Simulation summary

low-density a-InGaZnO4 containing one V_O, ρ = 4.75 g cm⁻³, 168-atom sample no. 8 by DD-PBE0 + transition-state theory with r²SCAN prefactors (remark: a learned potential made the glass; not checked against measurements; corrected for the glass's own relaxation; a lower path may be missing) -> log₁₀(D / cm² s⁻¹) in charge state +2 at 100 °C -22.1, log₁₀(D / cm² s⁻¹) in charge state +2 at 200 °C -18.0, log₁₀(D / cm² s⁻¹) in charge state +2 at 300 °C -15.4, log₁₀(D / cm² s⁻¹) in charge state +2 at 400 °C -13.5